{"compound": "freestanding (011)-oriented ZrO2 thin film 8 cation layers thick, cut from the ferroelectric orthorhombic Pca2_1 phase", "system": "uncapped clean surfaces, c-axis polar", "method": "LDA on r2SCAN+rVV10 geometries", "remark": "not checked against measurements; includes the effect of the field from its faces' net charge; it may have no barrier to the lower form; only metastable", "excess energy per surface area (mean of both faces, relative to the crystal) [J/m²]": 1.802, "energy relative to the bulk monoclinic (P21/c) phase [meV per cation]": 572.0}
{"compound": "free-standing (111) slab of cubic (Fm-3m) HfO2 with 5 cation layers", "system": "double-sided H2O adsorption, 4 per side per 44 Å² cell", "method": "r2SCAN+rVV10", "remark": "not checked against measurements; the film left that phase as it relaxed, and what it became depends on the search", "excess energy per surface area (mean of both faces, relative to the crystal and free H2O at 0 K) [J/m²]": -0.565, "energy relative to the bulk monoclinic (P21/c) phase and free H2O at 0 K [meV per cation]": 48.0}
{"compound": "freestanding (001)-oriented Hf0.5Zr0.5O2 thin film 6 cation layers thick, cut from the ferroelectric orthorhombic Pca2_1 phase", "system": "H2O coverage of 1 per 26 Å² on each side, polar axis along [001], Hf and Zr on alternating planes, faces identified by the as-cut polarization", "method": "r2SCAN on r2SCAN+rVV10 geometries", "remark": "not checked against measurements; the film left that phase as it relaxed, and what it became depends on the search", "excess energy per surface area (mean of both faces, relative to the crystal and free H2O at 0 K) [J/m²]": 0.447, "energy relative to the bulk monoclinic (P21/c) phase and free H2O at 0 K [meV per cation]": 178.4}
{"compound": "freestanding GaN thin film with (0001) orientation and 6 cation layers derived from the wurtzite structure (P63mc)", "system": "2×2 in-plane cell, positive termination decorated with Cl⁻ and negative termination with H⁺, 2 of each per 35 Å²", "method": "LDA on r2SCAN+rVV10 geometries", "remark": "not checked against measurements; unsure, as the film's gap is nearly or fully closed in r2SCAN+rVV10; includes the effect of the field from its faces' net charge", "excess energy per surface area (mean of both faces, relative to the crystal and free HCl at 0 K) [J/m²]": 0.745, "energy relative to the bulk wurtzite (P63mc) phase and free HCl at 0 K [meV per cation]": 136.1, "energy change from the bare film (per pair of charges put on the faces, taking up HCl, negative if favorable) [eV]": -5.433}